Simulation summary

| Formula | Space group | Case | Method | Remark | Result |
|---|---|---|---|---|---|
| Ta2Nb9 | C2/m | +4.5% uniaxial strain along [001] | PET-OMAD-S (machine-learned potential) | - | energy relative to the unstrained cell 5.292 meV/atom; uniaxial stress, positive in tension 2.264 GPa |
| YPt2Ni | P4/mmm | - | r2SCAN | - | elastic constant C12 119.4 GPa; elastic constant C13 135.6 GPa; elastic constant C33 252.6 GPa; elastic constant C44 84.14 GPa; largest spin moment on one atom 0.480 μB; Poisson's ratio (Hill average) 0.309 |
| Sn4Cd2STe5 | P3m1 | - | r2SCAN | - | density 6.420 g/cm³; mean distance to the nearest neighbour 3.055 Å; lattice constant a 4.389 Å; lattice constant c 21.23 Å; mean distance from the Cd site to its 6 nearest neighbours 3.012 Å |
| CrGaBr2F | P4/mmm | spins ferromagnetic | r2SCAN | - | magnetic moment 0.80 μB/atom |
| Mn3Si | Pm-3n | using the Mo3Si cell parameters | PBEsol | - | magnetic moment 1.80 μB/atom |
| SrMnNiAs2 | I-4m2 | - | HSE06 | doubtful | magnetic moment 0.61 μB/atom |
| HfAl2F8 | C2/m | +2% (010) biaxial strain, out-of-plane dimension fixed | GW (G0W0 from HSE06) | - | calculated smallest direct gap 6.729 eV |
| InAlWO6 | P-31c | (11-20)-plane biaxial strain: -1.2% | r2SCAN | - | lattice constant a 4.958 Å; lattice constant c 9.083 Å; density 7.166 g/cm³; mean distance to the nearest neighbour 1.923 Å; shortest distance from O to its first shell of neighbours 1.882 Å; longest distance from O to its first shell of neighbours 1.925 Å |